Simulation summary

Task: estimate the r2SCAN result for an interstitial O atom (O<sub>i</sub>) in Ti (P6<sub>3</sub>/mmc) (under 1 bar of O2, if no compound forms) (remark: this method missed its lab check on heats of solution; beyond the dilute limit, so only a formal value).
Answer: base-10 logarithm of the solid solubility of oxygen at 100 °C in atoms per matrix atom 76.8, base-10 logarithm of the solid solubility of oxygen at 400 °C in atoms per matrix atom 40.4 and base-10 logarithm of the solid solubility of oxygen at 800 °C in atoms per matrix atom 23.7

Q: What does PBEsol on rescaled r2SCAN geometries give for an interstitial O atom (O<sub>i</sub>) in IrSi (Pnma) (under 1 bar each of H2O and H2, if no compound forms) (remark: not checked against measurements)?
A: The base-10 logarithm of the solid solubility of oxygen at 100 °C in atoms per matrix atom is -37.0, the base-10 logarithm of the solid solubility of oxygen at 400 °C in atoms per matrix atom is -21.5 and the base-10 logarithm of the solid solubility of oxygen at 800 °C in atoms per matrix atom is -14.2.

Task: estimate the RPBE on rescaled r2SCAN geometries result for an interstitial O atom (O<sub>i</sub>) in TaN (P-6m2) (under 1 bar of O2, if no compound forms) (remark: not checked against measurements).
Answer: base-10 logarithm of the solid solubility of oxygen at 100 °C in atoms per matrix atom -14.1, base-10 logarithm of the solid solubility of oxygen at 400 °C in atoms per matrix atom -10.2 and base-10 logarithm of the solid solubility of oxygen at 800 °C in atoms per matrix atom -8.4

Task: estimate the r2SCAN result for interstitial O in Ti2N (P42/mnm) (under 1 bar of O2, if no compound forms) (remark: not checked against measurements; beyond the dilute limit, so only a formal value).
Answer: base-10 logarithm of the solid solubility of oxygen at 100 °C in atoms per matrix atom 53.2, base-10 logarithm of the solid solubility of oxygen at 400 °C in atoms per matrix atom 27.4 and base-10 logarithm of the solid solubility of oxygen at 800 °C in atoms per matrix atom 15.5

Q: What does PBEsol on rescaled r2SCAN geometries give for an interstitial O atom (O<sub>i</sub>) in TiN (Fm-3m) (under 1 bar of O2, if no compound forms) (remark: not checked against measurements)?
A: The base-10 logarithm of the solid solubility of oxygen at 100 °C in atoms per matrix atom is -35.7, the base-10 logarithm of the solid solubility of oxygen at 400 °C in atoms per matrix atom is -22.1 and the base-10 logarithm of the solid solubility of oxygen at 800 °C in atoms per matrix atom is -15.7.

Task: estimate the RPBE on rescaled r2SCAN geometries result for an interstitial O atom (O<sub>i</sub>) in AlMo<sub>3</sub> (Pm-3n) (under 1 bar each of H2O and H2, if no compound forms) (remark: not checked against measurements).
Answer: base-10 logarithm of the solid solubility of oxygen at 100 °C in atoms per matrix atom -36.7, base-10 logarithm of the solid solubility of oxygen at 400 °C in atoms per matrix atom -21.1 and base-10 logarithm of the solid solubility of oxygen at 800 °C in atoms per matrix atom -13.6

Q: What does RPBE on rescaled r2SCAN geometries give for an interstitial O atom (O<sub>i</sub>) in AlTi<sub>2</sub>C (P6<sub>3</sub>/mmc) (under 1 bar each of H2O and H2, if no compound forms) (remark: not checked against measurements; beyond the dilute limit, so only a formal value)?
A: The base-10 logarithm of the solid solubility of oxygen at 100 °C in atoms per matrix atom is 12.2, the base-10 logarithm of the solid solubility of oxygen at 400 °C in atoms per matrix atom is 5.6 and the base-10 logarithm of the solid solubility of oxygen at 800 °C in atoms per matrix atom is 2.7.

Q: What does r2SCAN give for interstitial O in Al3Sc (Pm-3m) (under 1 bar of O2, if no compound forms) (remark: not checked against measurements; beyond the dilute limit, so only a formal value)?
A: The base-10 logarithm of the solid solubility of oxygen at 100 °C in atoms per matrix atom is 36.7, the base-10 logarithm of the solid solubility of oxygen at 400 °C in atoms per matrix atom is 18.3 and the base-10 logarithm of the solid solubility of oxygen at 800 °C in atoms per matrix atom is 9.9.

Q: What does RPBE on rescaled r2SCAN geometries give for interstitial O in AuAl2 (Fm-3m) (under 1 bar each of H2O and H2, if no compound forms) (remark: not checked against measurements)?
A: The base-10 logarithm of the solid solubility of oxygen at 100 °C in atoms per matrix atom is -11.9, the base-10 logarithm of the solid solubility of oxygen at 400 °C in atoms per matrix atom is -7.0 and the base-10 logarithm of the solid solubility of oxygen at 800 °C in atoms per matrix atom is -4.6.

Q: What does PBEsol on rescaled r2SCAN geometries give for an interstitial O atom (O<sub>i</sub>) in AlCo (Pm-3m) (under 1 bar of O2, if no compound forms) (remark: not checked against measurements; run without spin, though r2SCAN would give the crystal moments)?
A: The base-10 logarithm of the solid solubility of oxygen at 100 °C in atoms per matrix atom is -2.9, the base-10 logarithm of the solid solubility of oxygen at 400 °C in atoms per matrix atom is -3.4 and the base-10 logarithm of the solid solubility of oxygen at 800 °C in atoms per matrix atom is -3.6.

Q: What does r2SCAN+rVV10 on rescaled r2SCAN geometries give for an interstitial O atom (O<sub>i</sub>) in TaC (Fm-3m) (under 1 bar of O2, if no compound forms) (remark: not checked against measurements)?
A: The base-10 logarithm of the solid solubility of oxygen at 100 °C in atoms per matrix atom is -30.9, the base-10 logarithm of the solid solubility of oxygen at 400 °C in atoms per matrix atom is -19.1 and the base-10 logarithm of the solid solubility of oxygen at 800 °C in atoms per matrix atom is -13.6.

Task: estimate the PBEsol on rescaled r2SCAN geometries result for an interstitial O atom (O<sub>i</sub>) in Ti<sub>5</sub>Si<sub>3</sub> (P6<sub>3</sub>/mcm) (under 1 bar of O2, if no compound forms) (remark: not checked against measurements; beyond the dilute limit, so only a formal value).
Answer: base-10 logarithm of the solid solubility of oxygen at 100 °C in atoms per matrix atom 71.5, base-10 logarithm of the solid solubility of oxygen at 400 °C in atoms per matrix atom 37.2 and base-10 logarithm of the solid solubility of oxygen at 800 °C in atoms per matrix atom 21.4

Task: estimate the r2SCAN result for an interstitial O atom (O<sub>i</sub>) in W (Im-3m) (under 1 bar of O2, if no compound forms) (remark: this method missed its lab check on heats of solution).
Answer: base-10 logarithm of the solid solubility of oxygen at 100 °C in atoms per matrix atom -16.6, base-10 logarithm of the solid solubility of oxygen at 400 °C in atoms per matrix atom -11.1 and base-10 logarithm of the solid solubility of oxygen at 800 °C in atoms per matrix atom -8.5

Q: What does RPBE give for interstitial O in Co (Fm-3m) (ferromagnetic, under 1 bar each of H2O and H2, if no compound forms) (remark: this method missed its lab check on heats of solution)?
A: The base-10 logarithm of the solid solubility of oxygen at 100 °C in atoms per matrix atom is -33.7, the base-10 logarithm of the solid solubility of oxygen at 400 °C in atoms per matrix atom is -19.6 and the base-10 logarithm of the solid solubility of oxygen at 800 °C in atoms per matrix atom is -12.9.

Task: estimate the r2SCAN+rVV10 on rescaled r2SCAN geometries result for an interstitial O atom (O<sub>i</sub>) in AlSc (Pm-3m) (under 1 bar of O2, if no compound forms) (remark: not checked against measurements; beyond the dilute limit, so only a formal value).
Answer: base-10 logarithm of the solid solubility of oxygen at 100 °C in atoms per matrix atom 63.6, base-10 logarithm of the solid solubility of oxygen at 400 °C in atoms per matrix atom 33.3 and base-10 logarithm of the solid solubility of oxygen at 800 °C in atoms per matrix atom 19.3

Q: What does PBEsol on rescaled r2SCAN geometries give for an interstitial O atom (O<sub>i</sub>) in Ir (Fm-3m) (under 1 bar of O2, if no compound forms) (remark: the same calculation in r2SCAN missed its lab check on heats of solution)?
A: The base-10 logarithm of the solid solubility of oxygen at 100 °C in atoms per matrix atom is -37.6, the base-10 logarithm of the solid solubility of oxygen at 400 °C in atoms per matrix atom is -23.0 and the base-10 logarithm of the solid solubility of oxygen at 800 °C in atoms per matrix atom is -16.2.

Q: What does PBEsol on rescaled r2SCAN geometries give for an interstitial O atom (O<sub>i</sub>) in Ta (Im-3m) (under 1 bar of O2, if no compound forms) (remark: the same calculation in r2SCAN missed its lab check on heats of solution; beyond the dilute limit, so only a formal value)?
A: The base-10 logarithm of the solid solubility of oxygen at 100 °C in atoms per matrix atom is 47.0, the base-10 logarithm of the solid solubility of oxygen at 400 °C in atoms per matrix atom is 24.2 and the base-10 logarithm of the solid solubility of oxygen at 800 °C in atoms per matrix atom is 13.7.

Task: estimate the r2SCAN+rVV10 on rescaled r2SCAN geometries result for an interstitial O atom (O<sub>i</sub>) in AlTi (P4/mmm) (under 1 bar each of H2O and H2, if no compound forms) (remark: not checked against measurements; run without spin, though r2SCAN would give the crystal moments; beyond the dilute limit, so only a formal value).
Answer: base-10 logarithm of the solid solubility of oxygen at 100 °C in atoms per matrix atom 17.7, base-10 logarithm of the solid solubility of oxygen at 400 °C in atoms per matrix atom 8.9 and base-10 logarithm of the solid solubility of oxygen at 800 °C in atoms per matrix atom 4.9

Q: What does r2SCAN give for an interstitial O atom (O<sub>i</sub>) in Al<sub>3</sub>Ni<sub>2</sub> (P-3m1) (under 1 bar of O2, if no compound forms) (remark: not checked against measurements; beyond the dilute limit, so only a formal value)?
A: The base-10 logarithm of the solid solubility of oxygen at 100 °C in atoms per matrix atom is 30.5, the base-10 logarithm of the solid solubility of oxygen at 400 °C in atoms per matrix atom is 15.1 and the base-10 logarithm of the solid solubility of oxygen at 800 °C in atoms per matrix atom is 8.0.

Q: What does RPBE on rescaled r2SCAN geometries give for O trapped at a vacancy in Au (Fm-3m) (vacancies in equilibrium, under 1 bar each of H2O and H2, if no compound forms) (remark: not checked against measurements)?
A: The base-10 logarithm of the solid solubility of oxygen at 100 °C in atoms per matrix atom is -49.3, the base-10 logarithm of the solid solubility of oxygen at 400 °C in atoms per matrix atom is -27.7 and the base-10 logarithm of the solid solubility of oxygen at 800 °C in atoms per matrix atom is -17.5.

Q: What does r2SCAN+rVV10 on rescaled r2SCAN geometries give for an interstitial O atom (O<sub>i</sub>) in Al<sub>3</sub>Ti (I4/mmm) (under 1 bar of O2, if no compound forms) (remark: not checked against measurements; beyond the dilute limit, so only a formal value)?
A: The base-10 logarithm of the solid solubility of oxygen at 100 °C in atoms per matrix atom is 27.4, the base-10 logarithm of the solid solubility of oxygen at 400 °C in atoms per matrix atom is 13.3 and the base-10 logarithm of the solid solubility of oxygen at 800 °C in atoms per matrix atom is 6.9.

Q: What does RPBE on rescaled r2SCAN geometries give for O trapped at a vacancy in Hf (P63/mmc) (vacancies in equilibrium, under 1 bar of O2, if no compound forms) (remark: not checked against measurements; a site further from the vacancy may bind it more; beyond the dilute limit, so only a formal value)?
A: The base-10 logarithm of the solid solubility of oxygen at 100 °C in atoms per matrix atom is 34.7, the base-10 logarithm of the solid solubility of oxygen at 400 °C in atoms per matrix atom is 17.5 and the base-10 logarithm of the solid solubility of oxygen at 800 °C in atoms per matrix atom is 9.6.

Q: What does r2SCAN+rVV10 on rescaled r2SCAN geometries give for an interstitial O atom (O<sub>i</sub>) in TiB<sub>2</sub> (P6/mmm) (under 1 bar each of H2O and H2, if no compound forms) (remark: not checked against measurements)?
A: The base-10 logarithm of the solid solubility of oxygen at 100 °C in atoms per matrix atom is -65.5, the base-10 logarithm of the solid solubility of oxygen at 400 °C in atoms per matrix atom is -37.4 and the base-10 logarithm of the solid solubility of oxygen at 800 °C in atoms per matrix atom is -24.2.

Q: What does RPBE on rescaled r2SCAN geometries give for O trapped at a vacancy in Pt (Fm-3m) (vacancies in equilibrium, under 1 bar each of H2O and H2, if no compound forms) (remark: not checked against measurements; run without spin, though r2SCAN would give the crystal moments)?
A: The base-10 logarithm of the solid solubility of oxygen at 100 °C in atoms per matrix atom is -49.2, the base-10 logarithm of the solid solubility of oxygen at 400 °C in atoms per matrix atom is -27.8 and the base-10 logarithm of the solid solubility of oxygen at 800 °C in atoms per matrix atom is -17.8.